DFT results

formula	case	method	remark	result
substrate-free SnO2 film (tetragonal rutile, P42/mnm) with (100) orientation and 6 layers of cations	2×1 cell with per-face substitution 1 × (3 O ⟶ 2 N), 30 Å² cell area	one-shot HSE06 on r²SCAN+rVV10 orbitals and geometries	not checked against measurements; the k-mesh can miss a band edge	ionisation energy (mean of both faces) 6.87 eV; electron affinity (mean of both faces) 4.96 eV; calculated band gap (counting any surface states) 1.92 eV
free-standing (010) slab of nonpolar orthorhombic (Pbcn) ZrO2 with 8 cation layers	hkl relative to a 5.0 Å × 5.6 Å × 5.2 Å cell, unpassivated	HSE06 on r²SCAN+rVV10 geometries	not checked against measurements; the Pbcn crystal isn't quite a minimum; it may have no barrier to the lower form; only metastable; the k-mesh can miss a band edge	ionisation energy (mean of both faces) 5.21 eV; electron affinity (mean of both faces) 1.25 eV; calculated band gap (counting any surface states) 3.97 eV
freestanding Hf0.5Zr0.5O2 membrane with (010) faces and 6 cation layers, derived from the monoclinic P21/c polymorph	interleaved Hf and Zr planes, each face modified by 2 replacement(s) of one O with 2 F per 27 Å² cell	HSE06 on r²SCAN+rVV10 geometries	this method missed its lab check; the k-mesh can miss a band edge	ionisation energy (from the bulk band edge, face with the higher vacuum level) 9.89 eV; ionisation energy (from the bulk band edge, face with the lower vacuum level) 8.98 eV
freestanding ZnO thin film with (0001) orientation and 6 cation layers derived from the wurtzite structure (P63mc)	2×2 slab model with a 36 Å² cross section, Cl⁻/H⁺ added to the positive/negative side, 4 per side	one-shot HSE06 on r²SCAN+rVV10 orbitals and geometries	not checked against measurements; some molecules are loosely bound and turn easily; sensitive to the arrangement of H; the k-mesh can miss a band edge	ionisation energy (polarization's positive face) 7.64 eV; ionisation energy (polarization's negative face) 4.50 eV; electron affinity (polarization's positive face) 5.37 eV; electron affinity (polarization's negative face) 2.23 eV; calculated band gap (counting any surface states) 2.27 eV
freestanding AlN thin film with (0001) orientation and 7 cation layers derived from the wurtzite structure (P63mc)	p(2×2), +P face capped with 3 OH⁻ and −P face with 3 H⁺, 1 La on Al sites per 33 Å², dopants in the central layers	one-shot HSE06 on r²SCAN+rVV10 orbitals and geometries	not checked against measurements; sensitive to the arrangement of H; the k-mesh can miss a band edge	ionisation energy (polarization's positive face) 5.57 eV; ionisation energy (polarization's negative face) 3.93 eV; electron affinity (polarization's positive face) 2.46 eV; electron affinity (polarization's negative face) 0.82 eV; calculated band gap (counting any surface states) 3.11 eV
freestanding HfO2 membrane with (011) faces and 8 cation layers, derived from the monoclinic P21/c polymorph	each face with 3 extra O in peroxide form per 37 Å² surface cell	one-shot HSE06 on r²SCAN+rVV10 orbitals and geometries	not checked against measurements; the k-mesh can miss a band edge	ionisation energy (mean of both faces) 8.46 eV; electron affinity (mean of both faces) 3.34 eV; calculated band gap (counting any surface states) 5.12 eV
a free-standing (100) film of 6 cation layers cut from α-PbO2-type (Pbcn) TiO2	indexed on a 4.5 × 5.5 × 4.9 Å cell, with 3 H2O taken up on each face per 27 Å² cell	one-shot HSE06 on r²SCAN+rVV10 orbitals and geometries	not checked against measurements; some molecules are loosely bound and turn easily; sensitive to the arrangement of H; the k-mesh can miss a band edge	ionisation energy (mean of both faces) 8.08 eV
free-standing (0001) film of hexagonal La2O3, space group P-3m1, 4 cation layers thick	1 units of 2 N in place of 3 O on every face per 53 Å² cell, 2×2, Miller indices referred to a 3.9 × 3.9 × 6.1 Å cell	one-shot HSE06 on r²SCAN+rVV10 orbitals and geometries	this method missed its lab check; the k-mesh can miss a band edge	ionisation energy (from the bulk band edge, mean of both faces) 6.09 eV